Calculated properties

According to HSE06, as a correction to r²SCAN, the (001) surface of HoAgTe2 (P-421m) (remark: 4f levels left out) has an electron affinity (EA) from the HSE06 hybrid functional of 3.73 eV and an ionization energy of the lowest-energy surface (HSE06) of 5.18 eV. At the DFT (r2SCAN) level, ordered Cd<sub>0.5</sub>Zn<sub>0.5</sub>Te (P-4m2, no. 115) shows a D<sub>calc</sub> of 5.66 g/cm3, an energy relative to competing phases of 13 meV/atom and an atomisation energy per atom of 2.33 eV atom⁻¹. According to the study of a defect (r²SCAN, along one configuration coordinate), Ni<sub>Si</sub> in ZnBeSi<sub>2</sub>As<sub>4</sub> (I-4, no. 82) has a full width at half height of the defect luminescence band at room temperature of 0.23 eV and a defect electron-phonon coupling strength (Huang-Rhys S) of 5.5. According to DFT (r2SCAN), Sc<sub>5</sub>SiTe<sub>5</sub> (Cm, no. 8) has a net magnetization of 0.00 μB per atom. According to DFT-PBEsol, the (105) face of ThCr2Si2-type Co2Si2Sm (no spin) has an E<sub>surf</sub> of 2.03 J m⁻². According to DFT (r2SCAN), Zr<sub>2</sub>Ge<sub>3</sub> (Immm, no. 71) has a ΔH<sub>f</sub> of -0.66 eV atom⁻¹. According to the study of adsorption in HSE06+D4 (starting from r²SCAN's structures), the (010) facet of NbMnLaCaO<sub>6</sub> (Pc, no. 7) has a ΔE<sub>ads</sub> of H (HSE06-D4) of 0.22 eV. At the DFT (r2SCAN) level, La4SeBr5 (C2/m) shows a ΔH<sub>f</sub> of -2.01 eV atom⁻¹.